compound & symmetry & functional & square root of the per-axis mean-square displacement (MSD) of Ru at 0 K [Å] & square root of the per-axis mean-square displacement (MSD) of As at 0 K [Å] & square root of the per-axis mean-square displacement (MSD) of Te at 0 K [Å] \\
\hline
RuAsTe & P2$_{1}$/c & r2SCAN & 0.030 & 0.035 & 0.031 \\